crystal, case, method, remark, Bader charge of N (ground state) [e], "Bader charge of N (with the core hole, counting its charge) [e]", adsorbate's gain of Bader electrons with the core hole (which overstates the charge transfer)
bare AlN(10-10) surface, "N atom (in C4H12N2Sn; bonded to 2 C and Sn) of reacted Sn(NMe2)4 (split into C4H12N2Sn (on Al and N), C2H6N (on Al and N) and C2H6N (on Al)), 0.59 nm⁻² coverage", r²SCAN on r²SCAN+rVV10 geometries, other products may be lower, -1.29, -1.20, 0.19